Calculated properties

An O atom (neighbours Zn at 2.10 Å (which has 4 O), In at 2.19 Å (5 O), Zn at 2.21 Å (5 O), In at 2.30 Å (6 O); 2.35 Å from the defect) at an O vacancy (charge +2; the missing O was bonded to 2 In and 2 Zn; nearest metals Zn at 2.1 Å, In at 2.3 Å, Zn at 2.5 Å, In at 3.0 Å and In at 3.6 Å) in amorphous indium zinc oxide with an atomic In:Zn ratio of 1:1 was studied in r²SCAN with a full core hole (remark: such values missed their lab check; a learned potential made the glass; includes a lasting rearrangement of the glass), where its O K-edge NEXAFS onset shift referenced to the same atom without the defect equals -0.14 eV and its ΔE_centroid (O K-edge XAS, relative to the same atom without the defect) equals -0.42 eV.
Nb_Ti in cubic TiC was studied in RPBE (remark: not checked against measurements), where its isotropic elastic dipole (positive for lattice expansion) equals 3.4 eV.
Within LDA, rock salt AlN with Li on 8.33% of the cation sites and Si on 16.7% of the cation sites (stress-free, one quasi-random Al36Si8Li4N48 cell) (remark: the same calculation in r2SCAN+rVV10 missed its lab check) is found to have a ΔE vs. wurtzite (B4) of 229.5 meV per formula unit.
Within r2SCAN, S on O's site next to Sn on Hf's site in monoclinic HfO2 [P21/c] (charge +2, on the O site with 3 Hf at 2.04 to 2.14 Å, atom: Sn with 6 O at 2.03 to 2.22 Å, part of the defect) is found to have a QTAIM atomic charge of Sn in the ground state of 2.51 e.
The reaction O-BCl2* + H2O2 → O-BCl(OOH)* + HCl (co-reactant's ligand exchange; following O-H* + BCl3 → O-BCl2* + HCl; the grafted B is bonded to one O of the surface) on low-cristobalite SiO2(101) carrying 4.9 single (Q³) SiOH groups per 100 Å² (cell area 1.63 nm²) was studied in transition-state theory on HSE06-D3(BJ)//r²SCAN+rVV10 (remark: r2SCAN+rVV10 missed its lab check on barriers; the products lie above the transition state), where its log10 of the number of barrier crossings per second per free site from the gas at 1 Torr and 200 °C equals 4.2, its log10 of the number of barrier crossings per second per free site from the gas at 1 Torr and 300 °C equals 3.4, its log10 of the number of barrier crossings per second per free site from the gas at 1 Torr and 400 °C equals 2.9, its log_10 k(100 °C) for barrier crossing by the adsorbed reactant (k in s⁻¹) equals 8.6, its log_10 k(200 °C) for barrier crossing by the adsorbed reactant (k in s⁻¹) equals 9.4 and its log_10 k(300 °C) for barrier crossing by the adsorbed reactant (k in s⁻¹) equals 9.9.
Within transition-state theory on PBE0-D3(BJ) on r²SCAN+rVV10 geometries, one Ar atom in vitreous ZrSiO4 (remark: not checked against measurements; a learned potential made the glass; uncertain by an order of magnitude or more; a real film may be far more permeable) is found to have a 5-cell median of log₁₀ permeability at 25 °C in the dilute limit, with permeability in mol·m/(m²·s·Pa) of -56.4, a 5-cell median of log₁₀ permeability at 200 °C in the dilute limit, with permeability in mol·m/(m²·s·Pa) of -40.8, a 5-cell median of log₁₀ permeability at 400 °C in the dilute limit, with permeability in mol·m/(m²·s·Pa) of -33.0 and a 5-cell median of log₁₀ permeability at 900 °C in the dilute limit, with permeability in mol·m/(m²·s·Pa) of -25.0.
The (Si_Hf + Al_Zr) complex in HfZrO4 [#7] (polar orthorhombic phase, Hf and Zr in alternate (001) planes, charge 0, spin 1/2, about C1 symmetry, nucleus: Hf with 7 O at 2.00 to 2.74 Å, 2.74 Å from the atom with the most spin) was studied in PBEsol on HSE06 geometries (remark: a lower, rearranged state exists), where its spin density integrated over the atom's Voronoi cell equals -0.002 electrons.
Within r²SCAN+rVV10, SiH3(NMe2) adsorbed on bare GaP(110) (coverage 0.80 per nm², intact) (remark: this method missed its lab check) is found to have an electronic adsorption energy ΔE_ads, exothermic negative of -1.02 eV.
Within r2SCAN, an O atom (bonded to 3 Ga; 3.68 Å from the defect) at an O vacancy with one H 3.9 Å away (charge -1; as H on metal; the missing O was bonded to 2 Ga and 1 Zn; the metals nearest to the vacant site are Zn at 1.2 Å, Ga at 1.8 Å, Ga at 2.2 Å, Zn at 3.1 Å and Zn at 3.6 Å) in non-crystalline In–Ga–Zn oxide with [In]:[Ga]:[Zn] = 1:3:2 (remark: not checked against measurements; a learned potential made the glass; metals trap two of the electrons, and in HSE06 such forms are almost never as stable as charge +1; includes a lasting rearrangement of the glass; without the cell's charged background, about 0.2 eV higher per unit of positive charge; with the core hole its sign may differ) is found to have an O 1s BE shift (initial state only) vs. mean O BE of the defect-free film of 0.13 eV and an O 1s binding energy shift in the initial-state approximation, relative to the same atom without the defect of 0.19 eV.
gaseous GaHCl (name: chlorohydridogallium) was studied in G0W0@ωB97X-D3(BJ)//ωB97X-D3(BJ) (remark: not checked against measurements), where its binding energy of occupied level 7 counted down from the HOMO, degenerate levels counted once equals 15.6 eV, its binding energy of occupied level 8 counted down from the HOMO, degenerate levels counted once equals 24.7 eV, its binding energy of occupied level 9 counted down from the HOMO, degenerate levels counted once equals 27.2 eV and its binding energy of occupied level 10 counted down from the HOMO, degenerate levels counted once equals 27.3 eV.
Within r²SCAN+rVV10 on rev-vdW-DF2 geometries, an ordered monolayer of the carboxylic acid C12H25NO2 (R-COOH → RCOO* + H*, R = 11-aminoundecyl, H* on a surface anion) on pristine α-Al2O3(0001) (remark: not checked against measurements; a small difference, which magnifies errors) is found to have a ΔE_rxn per additional molecule for a coverage change from 2.56 to 3.41 nm⁻² (exothermic if negative) of -4.0 eV and a ΔE_rxn per additional molecule for a coverage change from 3.41 to 5.11 nm⁻² (exothermic if negative) of -3.0 eV.
Within RPBE, diffusion of the pair of substitutional W and a vacancy on Ni sites along the Σ5 (310)[001] symmetric tilt grain boundary in CsCl-type NiAl (remark: not checked against measurements) is found to have a segregation energy of the defect from the NiAl lattice interior (negative = trapped at the boundary) of -1.03 eV.
a 2-atom Co cluster on bare hexagonal La2O3(0001) (lowest form found, unreacted with the surface) was studied in PBEsol (remark: the same calculation in r2SCAN+rVV10 missed its lab check), where its binding energy per atom relative to isolated adatoms (positive = bound) equals 1.33 eV, its binding energy of one atom to the rest of the adsorbed cluster, relative to an isolated adatom (positive if bound) equals 2.66 eV, its excess energy per atom relative to the bulk metal equals 2.76 eV and its cohesive energy per atom of the adsorbed cluster, including its bonding to the surface, vs. free atoms (positive = bound) equals 3.06 eV.
The reaction Cl* + SiMe3* → SiMe3Cl (ligand's removal by a reducing agent's fragment; following SiMe3Cl → SiMe3* + Cl*; the grafted Si is bonded to three Ta of the surface) on unpassivated Ta(110) surface (1.23 nm² supercell) was studied in r²SCAN+rVV10 (remark: not checked against measurements), where its ΔE_rxn (separated products) equals 3.05 eV, its reaction energy, final state = products on the surface before desorption equals 2.14 eV and its product desorption energy equals 0.91 eV.
SiH3(NiPr2) on an unpassivated rutile SnO2(110) surface (molecular adsorbate, areal density 0.78 nm⁻²) was studied in ωB97M-V//r²SCAN+rVV10 (remark: not checked against measurements; depends on the slab's thickness; at best metastable, as a reacted form is lower in r2SCAN+rVV10), where its electronic adsorption energy ΔE_ads, exothermic negative equals -1.53 eV.
Within LAK on r²SCAN geometries, InP (F-43m) with a substitutional arsenic concentration of 1.2×10²¹ cm⁻³ (6.25% of the phosphorus sublattice) (periodic doping, neutral charge state, lattice vectors held at pristine r2SCAN+rVV10 values, SOC off) (remark: not checked against measurements) is found to have a change in VBM energy due to doping, with the host atom cores as reference of 0.035 eV, a band-unfolding weight of the VBM state of 99 %, an As contribution to the valence band maximum of 6.0 %, a doping-induced conduction band edge shift (aligned at the host cores) of 0.003 eV, a spectral weight retained by the conduction band edge of 100 % and a proportion of the CBM wavefunction residing on As of 2.7 %.